| compound | space group | system | functional | result |
|---|---|---|---|---|
| Ag₄SiCSe₆ | Pm, No. 6 | - | DFT-PBEsol | reflectance at 589 nm 33.17 %; refractive index at 589 nm 3.325; extinction coefficient at 589 nm 1.094; refractive index at 193 nm 1.694; extinction coefficient at 193 nm 1.712 |
| HfZr₂PdNi₃As₄ | Pm, No. 6 | - | DFT-PBEsol | density of states within about 0.4 eV of the Fermi level 0.364 states/eV per atom |
| Sr₂ZrTiO₆ | C2/m, No. 12 | - | DFT-PBEsol | formation energy -3.3 eV/atom |
| Sc₂In₂P₃F₃ | C2, No. 5 | - | DFT-PBEsol | volume 20 Å³/atom |
| Sn2Hg2ZnSe5 | I-4m2 | - | PET-MAD-S 1.6 (machine-learned potential) | lowest optical phonon at the zone centre (negative if imaginary) -45.46 cm⁻¹ |
| MnFe₅GeGa | Amm2, No. 38 | +0.5% uniaxial strain along [010] | hybrid DFT (HSE06) | net magnetic moment 2.3 μB/atom |
| Sn₃Si₂ | Imma, No. 74 | - | DFT (r2SCAN) | volume 29 Å³/atom |
| Ni₂CuIn | P4/mmm, No. 123 | - | DFT-PBEsol | volume 13 Å³/atom |